TaTi3Zn2Si2 (space group C2/m, monoclinic) by optB88-vdW (remark: doubtful: it includes the strain energy of another functional's geometry) → energy difference ΔE with respect to the Fmm2 ordered configuration -10.38 meV/atom
Na4Mg2SeS3 (space group Pmm2) by SevenNet-l3i5 (machine-learned potential) → energy difference ΔE with respect to the Fmm2 ordered configuration 1.627 meV/atom